## 3C-SiC (space group F-43m), vacancy of C, 3C polytype, charge +1, spin 1/2, about Cs symmetry, nucleus: Si with 3 C at 1.86 to 1.90 Å, 3.04 Å from the atom with the most spin
DD-PBE0 on HSE06 geometries results
integrated spin magnetization in the atom's Voronoi volume: 0.142 electrons

## Si (silicon), substitutional technetium, charge 0, spin 1/2, about D2d symmetry, nucleus: Tc with 4 Si at 2.37 Å, part of the defect and with the most spin
HSE06 results
integrated spin magnetization in the atom's Voronoi volume: 0.979 electrons
atomic s spin population ρs (PAW sphere): 0.007 electrons
PAW-sphere p spin population of the atom: -0.004 electrons
atomic d spin population ρd (PAW sphere): 0.806 electrons

## monoclinic HfO2 (space group P21/c), interstitial Ta, charge 0, spin 1/2, about C1 symmetry, nucleus: Ta with 6 O at 2.07 to 2.35 Å and 3 Hf at 2.60 to 2.83 Å, part of the defect and with the most spin
r²SCAN on HSE06 geometries results
integrated spin magnetization in the atom's Voronoi volume: 0.367 electrons

## quartz (silica) (space group P3221, trigonal), fluorine in an interstitial position paired with hydrogen in an interstitial position, charge -1, spin 1/2, about C1 symmetry, nucleus: F with 1 Si at 1.70 Å, part of the defect, 2.55 Å from the atom with the most spin
r²SCAN on HSE06 geometries results
remark: this charge is never the stable one
integrated spin magnetization in the atom's Voronoi volume: 0.010 electrons

## beta-silicon nitride, gold in an interstitial position, charge -2, spin 1/2, about Cs symmetry, nucleus: Au with 4 Si at 2.54 to 2.68 Å and 7 N at 2.65 to 2.88 Å, part of the defect, 2.68 Å from the atom with the most spin
HSE06 results
remark: this charge is never the stable one
integrated spin magnetization in the atom's Voronoi volume: 0.091 electrons
atomic s spin population ρs (PAW sphere): 0.040 electrons
PAW-sphere p spin population of the atom: 0.004 electrons
atomic d spin population ρd (PAW sphere): 0.027 electrons

## HfSiO4 (space group I41/amd), vacancy of Si, charge -2, spin 1, about C2 symmetry, nucleus: Hf with 8 O at 1.93 to 2.37 Å, 4.42 Å from the atom with the most spin, mean of 2 alike
HSE06 results
remark: this charge is never the stable one
integrated spin magnetization in the atom's Voronoi volume: 0.002 electrons
atomic d spin population ρd (PAW sphere): 0.002 electrons

## zincblende SiGe, silicon vacancy paired with hydrogen in an interstitial position, an ordered alloy, charge -2, spin 1/2, about Cs symmetry, nucleus: Si with 4 Ge at 2.40 Å, 6.22 Å from the atom with the most spin, mean of 2 alike
DD-PBE0 on HSE06 geometries results
integrated spin magnetization in the atom's Voronoi volume: 0.009 electrons

## HfZrO4 (space group Pc), Fe on Hf's site, polar orthorhombic phase, Hf and Zr in alternate (001) planes, charge -1, spin 5/2, about C1 symmetry, nucleus: Hf with 7 O at 2.03 to 2.30 Å, 3.71 Å from the atom with the most spin
PBEsol on HSE06 geometries results
integrated spin magnetization in the atom's Voronoi volume: 0.007 electrons